bixbyite (Ia-3) In2O3 with a hydroxylated (111) face carrying bridging OH at an areal density of 3.4 nm⁻², surface O atom (bonded to 3 In, and to Sn of the adsorbate; 0.6 Å below the adsorbate-free surface's top heavy atom) beside the adsorbed product of the step O-Sn(NMe2)3* + H2O → O-Sn(NMe2)2(OH)* + HNMe2 (earlier: Sn(NMe2)4 binds at O-H and loses NMe2 as HNMe2), surface concentration Γ = 0.56 nm⁻² by PBEsol ΔSCF on r²SCAN+rVV10 geometries (remark: its lab check passed, but had no case like this; the product may have lower forms) → O 1s BE (vs. E_vac of the adsorbate-free surface, one-point calibration to experiment) 534.15 eV, XPS chemical shift of O 1s from the substrate component 0.09 eV
pristine (0001) facet of α-phase Al2O3, surface O atom (bonded to 3 Al, and to Ti of the adsorbate; 0.1 Å below the adsorbate-free surface's top heavy atom; O-Al 1.83 to 2.07 Å, O-adsorbate Ti 1.97 Å; one of 2 alike) beside intact adsorbed TiBr4, surface concentration Γ = 0.73 nm⁻² by PBEsol ΔSCF on r²SCAN+rVV10 geometries (remark: its lab check passed, but had no case like this; partly dissociated, with a bond stretched by over 18%) → O 1s BE (vs. E_vac of the adsorbate-free surface, one-point calibration to experiment) 536.38 eV, XPS chemical shift of O 1s from the substrate component 0.92 eV
hydroxylated rutile SnO2(110), with 4.7 terminal OH and 4.7 bridging OH per nm², surface O atom (bonded to H and Sn, and to Ga of the adsorbate; donating an H bond to O; 0.1 Å above the adsorbate-free surface's top heavy atom) beside the adsorbed product of the step O-GaMe2* + H2O → O-GaMe(OH)* + CH4 (earlier: GaMe3 binds at O-H and loses Me as CH4), coverage 0.78 per nm² by HSE06 ΔSCF on r²SCAN+rVV10 geometries (remark: its lab check passed, but had no case like this; the product may have lower forms) → O 1s BE (vs. E_vac of the adsorbate-free surface, one-point calibration to experiment) 537.52 eV, XPS chemical shift of O 1s from the substrate component 1.48 eV
hydroxylated m-HfO2(-111) slab with 2.3 singly coordinated and 2.3 bridge-bonded OH groups per nm² of surface, surface O atom (bonded to H and Hf, and to Ga of the adsorbate; donating an H bond to O; level with the adsorbate-free surface's top heavy atom) beside intact adsorbed GaCl3, surface concentration Γ = 0.76 nm⁻² by HSE06 ΔSCF on r²SCAN+rVV10 geometries (remark: its lab check passed, but had no case like this) → O 1s BE (vs. E_vac of the adsorbate-free surface, one-point calibration to experiment) 537.10 eV, XPS chemical shift of O 1s from the substrate component 1.91 eV
hydroxylated (001) surface of anatase TiO2 with 4.7 terminal OH groups per nm², surface O atom (bonded to H and 2 Ti; 1.2 Å below the adsorbate-free surface's top heavy atom) beside intact adsorbed Hf(OMe)4, surface concentration Γ = 0.78 nm⁻² by PBEsol ΔSCF on r²SCAN+rVV10 geometries (remark: its lab check passed, but had no case like this; the real surface's full reconstruction is left out) → O 1s BE (vs. E_vac of the adsorbate-free surface, one-point calibration to experiment) 536.76 eV, XPS chemical shift of O 1s from the substrate component 1.08 eV
(101)-oriented α-cristobalite SiO2 with a single-silanol surface concentration of 4.9 × 10¹⁴ cm⁻², O atom (in C4H10AlO3; bonded to 2 O) of the adsorbed product of the step O-AlEt2* + O3 → O-AlEt(OOOEt)* (earlier: AlEt3 monomer binds at O-H and loses Et as C2H6), surface concentration Γ = 0.61 nm⁻² by PBEsol ΔSCF on r²SCAN+rVV10 geometries (remark: its lab check passed, but had no case like this; the product may have lower forms; less sure, as electrons probably drifted into a level that the hole pulls down) → O 1s BE (vs. E_vac of the adsorbate-free surface, one-point calibration to experiment) 539.95 eV, XPS chemical shift of O 1s from the substrate component 2.01 eV
bare In0.5Ga0.5As(110), O atom (bonded to O, and to Ga and In of the surface) of intact adsorbed O2, coverage 0.69 per nm² by r²SCAN ΔSCF on r²SCAN+rVV10 geometries (remark: its lab check passed, but had no case like this; the alloy is an ordered stand-in; a bond of the surface opens; less sure, as electrons probably drifted into a level that the hole pulls down) → O 1s BE (vs. E_vac of the adsorbate-free surface, one-point calibration to experiment) 536.24 eV
amorphous Ta2O5 bearing 4.7 OH groups per square nanometer, surface O atom (bonded to Ta, and to Ta of the adsorbate; 0.4 Å below the adsorbate-free surface's top heavy atom) beside the adsorbed product of the step O-Ta(NtBu)(NEt2)2* + H2O → O-Ta(NtBu)(NEt2)(OH)* + HNEt2 (earlier: Ta(NtBu)(NEt2)3 binds at O-H and loses NEt2 as HNEt2), surface concentration Γ = 0.79 nm⁻² by HSE06 ΔSCF on r²SCAN+rVV10 geometries (remark: its lab check passed, but had no case like this; one small patch, and a learned potential made the glass; the surface is metastable, as it has a lower form; the product may have lower forms) → O 1s BE (vs. E_vac of the adsorbate-free surface, one-point calibration to experiment) 536.06 eV, XPS chemical shift of O 1s from the substrate component 0.75 eV
β-Si3N4(0001) with 6.0 NH2 and 6.0 NH per nm², O atom (in a molecule with no bond to the surface; bonded to C; one of 6 alike) of intact adsorbed dicobalt hexacarbonyl tert-butylacetylene, coverage 0.67 per nm² by r²SCAN ΔSCF on r²SCAN+rVV10 geometries (remark: its lab check passed, but had no case like this; less sure, as electrons probably drifted into a level that the hole pulls down) → O 1s BE (vs. E_vac of the adsorbate-free surface, one-point calibration to experiment) 538.51 eV
bixbyite (Ia-3) Y2O3 with a hydroxylated (111) face carrying bridging OH at an areal density of 3.1 nm⁻², surface O atom (bonded to H and 3 Y; 0.6 Å below the adsorbate-free surface's top heavy atom) beside reacted EtSH (split into C2H5S (on Y) and H (on O)), surface concentration Γ = 0.52 nm⁻² by PBEsol ΔSCF on r²SCAN+rVV10 geometries (remark: its lab check passed, but had no case like this; other products may be lower) → O 1s BE (vs. E_vac of the adsorbate-free surface, one-point calibration to experiment) 535.73 eV, XPS chemical shift of O 1s from the substrate component 2.59 eV
Ir(111) surface with a 1/4 ML (2×2) oxygen overlayer in fcc hollow sites, surface O atom (bonded to Ir, and to Mo of the adsorbate; 0.9 Å above the adsorbate-free surface's top heavy atom) beside reacted MoOCl4 (split into Cl3MoO (on Ir and O) and Cl (on Ir)), surface concentration Γ = 0.98 nm⁻² by r²SCAN ΔSCF on r²SCAN+rVV10 geometries (remark: its lab check passed, but had no case like this; other products may be lower) → EB(O 1s) (EF = 0, calibrated to one experimental line) 530.30 eV
bare Pt(111) slab, O atom (in C12H9Co2O6; bonded to C; O-C 1.17 Å; one of 4 alike) of reacted dicobalt hexacarbonyl tert-butylacetylene (split into C12H9Co2O6 (on Pt) and H (on Pt)), surface concentration Γ = 0.94 nm⁻² by RPBE ΔSCF on r²SCAN+rVV10 geometries (remark: its lab check passed, but had no case like this; other products may be lower) → EB(O 1s) (EF = 0, calibrated to one experimental line) 531.01 eV
clean m-ZrO2(-111), O atom (in C3H9OSi; bonded to Si, and to Zr of the surface) of reacted SiMe3(OH) (split into C3H9OSi (on Zr) and H (on O)), surface concentration Γ = 0.75 nm⁻² by HSE06 ΔSCF on r²SCAN+rVV10 geometries (remark: its lab check passed, but had no case like this; other products may be lower) → O 1s BE (vs. E_vac of the adsorbate-free surface, one-point calibration to experiment) 535.09 eV, XPS chemical shift of O 1s from the substrate component -0.09 eV
clean a-InGaZnO4 slab, surface O atom (bonded to 3 Zn, and to Hf of the adsorbate; 1.6 Å below the adsorbate-free surface's top heavy atom) beside the adsorbed product of the step Hf(NMe2)3* → Hf(NMe2)2* + NMe2* (earlier: Hf(NMe2)4 dissociates at its bond to NMe2), surface concentration Γ = 0.86 nm⁻² by HSE06 ΔSCF on r²SCAN+rVV10 geometries (remark: its lab check passed, but had no case like this; one small patch, and a learned potential made the glass; the product may have lower forms) → O 1s BE (vs. E_vac of the adsorbate-free surface, one-point calibration to experiment) 535.92 eV, XPS chemical shift of O 1s from the substrate component -0.13 eV
hydroxylated hexagonal La2O3(0001), with 10.0 OH per nm², surface O atom (bonded to 2 La, and to Ta of the adsorbate; 0.2 Å below the adsorbate-free surface's top heavy atom) beside the adsorbed product of the step O-Ta(NtBu)(NEt2)2* + H2O → O-Ta(NtBu)(NEt2)(OH)* + HNEt2 (earlier: Ta(NtBu)(NEt2)3 binds at O-H and loses NEt2 as HNEt2), coverage 0.83 per nm² by r²SCAN ΔSCF on r²SCAN+rVV10 geometries (remark: its lab check passed, but had no case like this; one of several forms of this termination; the surface is metastable, as it has a lower form; the product may have lower forms; a little less sure, as it converged slowly) → O 1s BE (vs. E_vac of the adsorbate-free surface, one-point calibration to experiment) 533.02 eV
dimer-reconstructed Si0.5Ge0.5(100) bearing OH on Si and H on Ge in all dimers, in an alternating left-right pattern along the row, O atom (in O3Ru; bonded to Ru) of reacted RuO4 (split into O2Ru (on Ge and Si), O (on Si) and O (on Ge and Si)), surface concentration Γ = 0.82 nm⁻² by r²SCAN ΔSCF on r²SCAN+rVV10 geometries (remark: its lab check passed, but had no case like this; one random arrangement of the alloy; other products may be lower; less sure, as electrons probably drifted into a level that the hole pulls down) → O 1s BE (vs. E_vac of the adsorbate-free surface, one-point calibration to experiment) 534.68 eV